Calculated properties

With r2SCAN, we obtain for hafnium diffusion by exchange with a vacancy in Ru (space group P6$_3$/mmc, No. 194) (substituting for Ru, as a complex with a vacant Ru site) a Bader charge on Hf at the saddle point of 1.62 e, a transition-state hafnium magnetic moment of 0.0 μB, a saddle-point relaxation volume of 4.3 Å3 and a shortest Hf–Ru separation in the transition-state geometry of 2.66 angstrom.